DFT-r2SCAN predicts that HfAsSe (Immm, No. 71) has a worst-axis resistivity scaling figure of merit ρ_0 × λ of 230 ×10⁻¹⁶ Ω m².

DFT-r2SCAN gives BaMgZnGa (R3m, No. 160) a worst-axis resistivity scaling figure of merit ρ_0 × λ of 35.7 ×10⁻¹⁶ Ω m² and a spin polarisation of the current of -15 %.

DFT-r2SCAN predicts that SrAgZnGa₂ (I-4m2, No. 119) has a worst-axis resistivity scaling figure of merit ρ_0 × λ of 13.0 ×10⁻¹⁶ Ω m².

DFT-r2SCAN predicts that Mg2PdAu (P4/mmm) has a worst-axis resistivity scaling figure of merit ρ_0 × λ of 10.1 ×10⁻¹⁶ Ω m².

DFT-r2SCAN gives La3Ni7Cu2 (R-3m) a worst-axis resistivity scaling figure of merit ρ_0 × λ of 23.2 ×10⁻¹⁶ Ω m².

DFT-r2SCAN predicts that Sr₆CaH₁₂ (R-3, No. 148) has a worst-axis resistivity scaling figure of merit ρ_0 × λ of 60.8 ×10⁻¹⁶ Ω m² and a spin polarisation of the current of -26 %.

DFT-r2SCAN predicts that CaYPd8B2 (P6/mmm) has a worst-axis resistivity scaling figure of merit ρ_0 × λ of 28.6 ×10⁻¹⁶ Ω m².

DFT-r2SCAN predicts that BaRh₂B₂N (I4/mmm, No. 139) has a worst-axis resistivity scaling figure of merit ρ_0 × λ of 135 ×10⁻¹⁶ Ω m².

DFT-r2SCAN gives Sc₂Hf₃Co₂ (C2/m, No. 12) a worst-axis resistivity scaling figure of merit ρ_0 × λ of 81.1 ×10⁻¹⁶ Ω m².

DFT-r2SCAN gives Ce₃PrPm₂N₆ (C2/m, No. 12) a worst-axis resistivity scaling figure of merit ρ_0 × λ of 39.8 ×10⁻¹⁶ Ω m².

DFT-r2SCAN gives Ca₂CuGa₆ (P-3m1, No. 164) a worst-axis resistivity scaling figure of merit ρ_0 × λ of 15.7 ×10⁻¹⁶ Ω m².

DFT-r2SCAN gives AgGa₆Sn (P-1, No. 2) a worst-axis resistivity scaling figure of merit ρ_0 × λ of 11.6 ×10⁻¹⁶ Ω m².

DFT-r2SCAN gives CaMgAg₄In₂ (R-3m, No. 166) a worst-axis resistivity scaling figure of merit ρ_0 × λ of 14.9 ×10⁻¹⁶ Ω m².

DFT-r2SCAN gives Sc₂InAl₂ (Cmmm, No. 65) a worst-axis resistivity scaling figure of merit ρ_0 × λ of 19.9 ×10⁻¹⁶ Ω m².

r²SCAN+rVV10 predicts that SrIrSb₂ (Cmcm, No. 63) has a worst-axis resistivity scaling figure of merit ρ_0 × λ of 38.4 ×10⁻¹⁶ Ω m².

DFT-r2SCAN predicts that VCo5Ga4 (P4/mmm) has a worst-axis resistivity scaling figure of merit ρ_0 × λ of 34.5 ×10⁻¹⁶ Ω m².

r²SCAN+rVV10 predicts that In2Sn2S3 (C2/c) has a worst-axis resistivity scaling figure of merit ρ_0 × λ of 931 ×10⁻¹⁶ Ω m².

DFT-r2SCAN gives La₃Pd₄As₄ (Immm, No. 71) a worst-axis resistivity scaling figure of merit ρ_0 × λ of 125 ×10⁻¹⁶ Ω m².

DFT-r2SCAN gives Y₂Mg₃Pd₂ (C2/m, No. 12) a worst-axis resistivity scaling figure of merit ρ_0 × λ of 25.7 ×10⁻¹⁶ Ω m².

DFT-r2SCAN predicts that La₂Au₄AlSi₃ (P-4m2, No. 115) has a worst-axis resistivity scaling figure of merit ρ_0 × λ of 29.3 ×10⁻¹⁶ Ω m².

DFT-r2SCAN predicts that Hf₂MnCu (P4/mmm, No. 123) has a worst-axis resistivity scaling figure of merit ρ_0 × λ of 21.8 ×10⁻¹⁶ Ω m² and a spin polarisation of the current of 14 %.

DFT-r2SCAN predicts that Mg₂FeRh₄Sn (P4/mmm, No. 123) has a worst-axis resistivity scaling figure of merit ρ_0 × λ of 21.7 ×10⁻¹⁶ Ω m² and a spin polarisation of the current of 37 %.

DFT-r2SCAN gives BaMn₃Ge₂ (P6₃/mmc, No. 194) a worst-axis resistivity scaling figure of merit ρ_0 × λ of 30.4 ×10⁻¹⁶ Ω m² and a spin polarisation of the current of 62 %.

DFT-r2SCAN predicts that Co₂Ga₂Sn (P-3m1, No. 164) has a worst-axis resistivity scaling figure of merit ρ_0 × λ of 16.9 ×10⁻¹⁶ Ω m².